Simulation summary

DFT (r2SCAN) gives O vacancy with added S near the amorphous Al2O3/amorphous InGaZnO4 interface (2.4 Å into the a-InGaZnO4 from interface 1) (remark: one site in one model; a nearby site is lower; a lower state of another sort isn't counted; a lower structure may be missing; includes a wider rearrangement of the stack; not checked against measurements) a passivation reaction energy (negative if exothermic) exchanging atoms with orthorhombic S8 (Fermi level at mid-gap of amorphous InGaZnO4) of -0.27 eV and a passivation reaction energy ΔE (reactant H2S, product H2, negative if exothermic), E_F at amorphous InGaZnO4 midgap of 0.02 eV.
DFT (r2SCAN) gives a Si dangling bond (backed by three O) with added S near the interface of SiO2 on Si(001) (3.1 Å into the a-SiO2 from interface 1) (remark: one site in one model; the site was built around H, so may be tight; a lower structure may be missing; not checked against measurements) a passivation reaction energy (negative if exothermic) exchanging atoms with orthorhombic S8 (Fermi level at mid-gap of Si) of -1.68 eV and a passivation reaction energy (negative if exothermic) from H2S, releasing H2 (Fermi level at mid-gap of Si) of -1.40 eV.
HISS predicts that a Si dangling bond (backed by two Ge and one Si) with added S near the interface of HfO2/SiO2 on Si0.75Ge0.25(001) strained to Si (lower Si0.75Ge0.25 (001) face against SiO2, interface 4, 0.6 Å into Si0.75Ge0.25) (remark: one site in one model; the site was built around H, so may be tight; a lower structure may be missing; the passivant also bonds to other atoms; not checked against measurements) has a passivation reaction energy (negative if exothermic) exchanging atoms with orthorhombic S8 (Fermi level at mid-gap of Si0.75Ge0.25) of -0.96 eV and a passivation reaction energy (negative if exothermic) from H2S, releasing H2 (Fermi level at mid-gap of Si0.75Ge0.25) of -0.46 eV.